First-principles data

| Compound | Case | Functional | Remark | d(Ru–Ru) to the adsorbate [Å] |
|---|---|---|---|---|
| bare RuAl (110) substrate | surface Ru atom (bonded to 6 Al and 4 Ru, and to 2 C and Ru of the adsorbate; 0.2 Å above the adsorbate-free surface's top heavy atom) beside reacted Ru(EtCp)2 (split into C14H17Ru (on Al and Ru) and H (on Ru)), coverage 1.00 per nm² | r²SCAN+rVV10 | other products may be lower | 3.05 |